HfAg in P4/nmm
functional: r2SCAN
mass density: 12.31 g/cm^3
energy relative to competing phases: -31 meV per atom
cohesive energy: 4.73 eV atom⁻¹
DOS(EF): 0.53 per eV per atom

Sn2(BO3)I in P321
functional: r2SCAN+rVV10
mass density: 4.80 g/cm^3
energy relative to competing phases: 25 meV per atom
cohesive energy: 4.93 eV atom⁻¹

TiAl₂Si in I4/mmm
functional: r2SCAN
mass density: 3.65 g/cm^3
energy relative to competing phases: 28 meV per atom
cohesive energy: 4.54 eV atom⁻¹
DOS(EF): 0.44 per eV per atom

Ag₂SiP₂ in Ibam
functional: r2SCAN+rVV10
mass density: 5.44 g/cm^3
energy relative to competing phases: 87 meV per atom
cohesive energy: 3.67 eV atom⁻¹

CeThRh2Sb2 in P-4m2
functional: r2SCAN
mass density: 9.28 g/cm^3
energy relative to competing phases: 17 meV per atom
cohesive energy: 5.43 eV atom⁻¹

Li₂ZnAl in F4̄3m
functional: r2SCAN+rVV10
mass density: 3.02 g/cm^3
energy relative to competing phases: -10 meV per atom
cohesive energy: 2.39 eV atom⁻¹
DOS(EF): 0.23 per eV per atom

HfTi₂N₃ in Immm
functional: r2SCAN
mass density: 8.51 g/cm^3
energy relative to competing phases: 32 meV per atom
cohesive energy: 6.92 eV atom⁻¹
DOS(EF): 0.40 per eV per atom

zirconium pentatelluride in Cmcm
functional: optB86b-vdW
mass density: 6.03 g/cm^3
energy relative to competing phases: -10 meV per atom
DOS(EF): 0.05 per eV per atom
experiment: density = 6.102 g/cm³ (X-ray lattice constants)